SevenNet-l3i5 (machine-learned potential) run on orthorhombic Pb2TiSnO6 (lead titanium tin oxide) in Pmm2, +1.5% biaxial (001) strain at constant perpendicular cell length finished: energy relative to the unstrained cell = 5.559 meV/atom, mean in-plane stress, positive in tension = 4.135 GPa
PET-OMAD-S (machine-learned potential) run on rhombohedral ordered SnS1.25Se0.75 in R3m, -1.5% uniaxial strain parallel to [1-100] finished: energy relative to the unstrained cell = 1.125 meV/atom, uniaxial stress, positive in tension = -1.026 GPa
SevenNet-0 (machine-learned potential) run on ZB AsGa, +3% biaxial (001) strain at constant perpendicular cell length finished: energy relative to the unstrained cell = 16.10 meV/atom, mean in-plane stress, positive in tension = 3.365 GPa
SCAN run on beta-N4Sn3 in P63/m, biaxial ε∥ = -1%, (0001) plane finished: energy relative to the unstrained cell = 2.729 meV/atom, mean in-plane stress, positive in tension = -2.421 GPa
DFT (r2SCAN) run on Pd2TeSeS2, sheet, -1% biaxial strain in its plane (remark: doubtful: it includes the strain energy of another functional's geometry) finished: energy relative to the unstrained cell = -0.674 meV/atom
DFT (PBE) run on wurtzite SZn in P63mc, -2.4% biaxial (0001) strain at constant perpendicular cell length finished: energy relative to the unstrained cell = 14.06 meV/atom, mean in-plane stress, positive in tension = -4.480 GPa
DFT (PBEsol) run on rutile O2Ti, +1.5% shear, axes [100] and [001] finished: energy relative to the unstrained cell = 0.859 meV/atom, shear stress = 1.780 GPa
PET-OMat-S (machine-learned potential) run on La4HfZr2O12 in R-3, +2% uniaxial strain along [11-20], other dimensions held finished: energy relative to the unstrained cell = 4.774 meV/atom, uniaxial stress, positive in tension = 5.393 GPa
EAM (force field) run on orthorhombic intermetallic Ta2W3 in Fmmm, +2.4% biaxial (010) strain at constant perpendicular cell length finished: energy relative to the unstrained cell = 32.65 meV/atom, mean in-plane stress, positive in tension = 12.35 GPa
DFT (PBEsol) run on rock-salt CsF in Fm-3m, +2% biaxial strain in the (001) plane finished: energy relative to the unstrained cell = 3.124 meV/atom, mean in-plane stress, positive in tension = 0.932 GPa
DFT (PBEsol) run on orthorhombic Fe2C (iron carbide) in Pnnm, biaxial ε∥ = +1.5%, (100) plane (remark: doubtful) finished: energy relative to the unstrained cell = 3.887 meV/atom
DFT (PBEsol) run on monoclinic GeN2OSi in P21, +2% strain along [010], no Poisson relaxation finished: energy relative to the unstrained cell = 3.899 meV/atom, uniaxial stress, positive in tension = 5.274 GPa
PET-MAD-S 1.6 (machine-learned potential) run on rhombohedral Sc2InAl2N5 (scandium indium aluminum nitride) in R-3m, biaxial ε∥ = +3%, (0001) plane finished: energy relative to the unstrained cell = 29.21 meV/atom, mean in-plane stress, positive in tension = 14.38 GPa
PET-OMAD-S (machine-learned potential) run on monoclinic ScCu2InO4 (scandium copper indium oxide) in C2/m, -3% biaxial (001) strain at constant perpendicular cell length finished: energy relative to the unstrained cell = 29.85 meV/atom, mean in-plane stress, positive in tension = -13.03 GPa
CHGNet 0.3.0 (machine-learned potential) run on trigonal Na6OS5 in P31m, -1.5% biaxial (0001) strain at constant perpendicular cell length (remark: doubtful: it relaxed to a cell whose proportions differ from the given one's by over 8%) finished: energy relative to the unstrained cell = 1.344 meV/atom, mean in-plane stress, positive in tension = -0.650 GPa
PBE+D3 run on tetragonal K2SnBr6 in P4/mnc, -2.4% biaxial strain in the (001) plane finished: energy relative to the unstrained cell = 2.354 meV/atom, mean in-plane stress, positive in tension = -0.488 GPa
MACE-MPA-0 (machine-learned potential) run on orthorhombic Ge2Si2TaTi3 in Pmmm, biaxial ε∥ = -1.5%, (100) plane finished: energy relative to the unstrained cell = 3.951 meV/atom, mean in-plane stress, positive in tension = -2.675 GPa
GFN1-xTB (tight binding) run on trigonal ordered In0.5Ga0.5N in P3m1, -4.5% uniaxial strain parallel to [1-100] finished: energy relative to the unstrained cell = 10.19 meV/atom, uniaxial stress, positive in tension = -4.814 GPa
revPBE+U run on tetragonal LaNaO12Sr2Ti4 in P-42m, biaxial ε∥ = -0.8%, (001) plane finished: energy relative to the unstrained cell = 1.345 meV/atom, mean in-plane stress, positive in tension = -2.237 GPa
CHGNet 0.3.0 (machine-learned potential) run on AlB2Mn2 MAB phase in Cmmm, +2.4% uniaxial strain parallel to [100] finished: energy relative to the unstrained cell = 2.323 meV/atom, uniaxial stress, positive in tension = 3.309 GPa
DFT (PBE) run on monoclinic InGa2AlO6 (indium gallium aluminum oxide) in Cm, -3% uniaxial strain parallel to [100] finished: energy relative to the unstrained cell = 4.497 meV/atom, uniaxial stress, positive in tension = -3.904 GPa
DFT (PBE) run on In2Ge2O7 in Fd-3m, -0.5% biaxial strain in the (110) plane finished: energy relative to the unstrained cell = 0.510 meV/atom, mean in-plane stress, positive in tension = -1.503 GPa
DFT (PBEsol) run on monoclinic Nb3WO8 (niobium tungsten oxide) in C2/m, +1.5% strain along [010], no Poisson relaxation finished: energy relative to the unstrained cell = 2.853 meV/atom, uniaxial stress, positive in tension = 5.596 GPa
PET-MAD-S 1.6 (machine-learned potential) run on rhombohedral ordered Mg0.5Zn0.5Se in R3m, biaxial ε∥ = +1.5%, (0001) plane finished: energy relative to the unstrained cell = 3.558 meV/atom, mean in-plane stress, positive in tension = 1.510 GPa
PET-MAD-S 1.6 (machine-learned potential) run on monoclinic Ti3MoSi4 (titanium molybdenum silicide) in Pm, +3% strain along [010], no Poisson relaxation finished: energy relative to the unstrained cell = 9.210 meV/atom, uniaxial stress, positive in tension = 6.543 GPa
PET-OMat-S+D3(BJ) (machine-learned potential) run on Ga8Se7S in Cm, +1.5% shear strain between [100] and [010] finished: energy relative to the unstrained cell = 0.551 meV/atom, shear stress = 0.507 GPa
PBE+D3(BJ)+SOC run on InS (indium sulfide), atomically thin sheet, uniaxially strained by -2.4% along a shortest lattice vector finished: energy relative to the unstrained cell = 3.237 meV/atom, uniaxial stress, positive in tension = -1.351 N/m
PET-OMat-S (machine-learned potential) run on monoclinic C3Si2Sn in Cm, biaxial ε∥ = +0.75%, (001) plane finished: energy relative to the unstrained cell = 1.822 meV/atom, mean in-plane stress, positive in tension = 3.099 GPa
SevenNet-l3i5 (machine-learned potential) run on TiSTe, sheet, +1% biaxial strain in its plane finished: energy relative to the unstrained cell = 1.181 meV/atom, mean in-plane stress, positive in tension = 0.493 N/m
CHGNet 0.3.0+D3(BJ) (machine-learned potential) run on trigonal ordered Ti0.5Zr0.5S2 in P-3m1, +2.4% biaxial (0001) strain at constant perpendicular cell length finished: energy relative to the unstrained cell = 9.426 meV/atom, mean in-plane stress, positive in tension = 3.585 GPa
DFT (PBEsol) run on orthorhombic PtNiGe2 (platinum nickel germanide) in Pmc21, +3.6% biaxial (001) strain at constant perpendicular cell length (remark: doubtful) finished: energy relative to the unstrained cell = 34.45 meV/atom
CHGNet 0.3.0 (machine-learned potential) run on wurtzite GaP, +1.6% uniaxial strain parallel to [11-20] finished: energy relative to the unstrained cell = 0.816 meV/atom, uniaxial stress, positive in tension = 0.854 GPa